{"compound": "Zn3Se2S", "space_group": "#119", "method": "DFT-PBEsol", "bulk modulus K [GPa]": 70}
{"compound": "In4Ga3P6As", "space_group": "#160", "system": "Si at the P position (site 1 of 6), 1 of 18 replaced", "method": "MS1", "remark": "doubtful: it includes the strain energy of another functional's geometry", "substitution energy [eV]": 1.54}